First-principles data

crystal  space group  case  method  remark  result
1T-HfS₂  P-3m1  Te-on-S substitution, 1 out of 18  LDA  doubtful: it includes the strain energy of another functional's geometry  substitution energy E_sub 1.5 eV
tetragonal TeSe  P4/mmm  -  PBEsol  doubtful: the cell and its end members may not have kept one structure  mixing energy relative to Te and Se in the Pm-3m structure 0.727 meV per atom
hcp Ag  P63/mmc  (0001) surface, 16.4 Å film  PBEsol  -  electronic density of states near the Fermi level (within about 0.2 eV) 0.303 states/eV per atom
TlGaSeTe  P63mc  sheet, 1 layer  LDA  -  electronic density of states near the Fermi level (within about 0.2 eV) 0.097 states/eV per atom
Li2AuGa  F-43m  -  r2SCAN  -  electronic density of states near the Fermi level (within about 0.2 eV) 0.281 states/eV per atom; ⟨vF⟩ 10.88 10⁵ m/s
InGaP2  P3m1  neutral In vacancy, 36-atom cell, from the pure elements  r2SCAN  doubtful: it includes the strain energy of another functional's geometry  E_f 4.0 eV
tetragonal ordered Si₁.₅Ge₀.₅C  I-4m2  B-on-C substitution, 1 out of 10  PBEsol  -  electronic density of states near the Fermi level (within about 0.4 eV) 0.179 states/eV per atom
PdTe2  -  (10-10) film, about 11 Å thick, with Se for the outermost Te  WC  -  electronic density of states near the Fermi level (within about 0.2 eV) 0.525 states/eV per atom